DFT results

- Ga2 Sc1 Zn1 in P4/mmm, no. 123: r²SCAN minimum Sc–Ga interatomic distance 2.85 Å, minimum Zn–Ga interatomic distance 2.85 Å